Crystal  Space group  System  measured  Theory  ΔHf [eV atom⁻¹]
MgSiN2  P4_12_12  -  -  DFT-r2SCAN  -1.35
CdGaSbS  Pmn2_1  -  -  r2SCAN+rVV10  -0.48
Tl2Hg4AlBr4Cl5  P1  -  -  HSEsol  -0.93
Hf2WB6 (hafnium tungsten boride)  R-3m  -  -  DFT-r2SCAN  -0.74
Mo3Mn2GaN (molybdenum manganese gallium nitride)  Fd-3m  -  -  revTPSS  -0.27
Sr3WO6 (strontium tungsten oxide)  I4_1  without spin polarization  -  r2SCAN+U  -2.97
Al2Si2O7  C2/m  -  Al2Si2O7 (metakaolinite): formation enthalpy = -792.7 kcal/mol (298 K)  DFT-HSE06  -2.94
Fe3Zn intermetallic  Fm-3m  -  -  DFT-r2SCAN  0.05
Tl4BaS7 (thallium barium sulfide)  Pmn2_1  -  -  DFT-r2SCAN  -0.57
NbNOF6  P4_2cm  -  -  r2SCAN+rVV10  -2.46
RbMnHfF7  Cmcm  -  -  r2SCAN+U  -3.61
LaZn3Si (lanthanum zinc silicide)  I4mm  -  -  DFT-r2SCAN  -0.51
Sc3TaS7 (scandium tantalum sulfide)  R-3  -  -  DFT-r2SCAN  -1.77
ScAs  P63/mmc  -  ScAs (NaCl structure, Fm-3m): formation enthalpy = -65.2 kcal/mol  HSEsol  -1.36
Cu2NiV2O8 (copper nickel vanadium oxide)  P2_1/c  -  -  DFT-r2SCAN  -1.78
Ca3Au4 intermetallic  R-3  -  -  DFT-r2SCAN  -0.82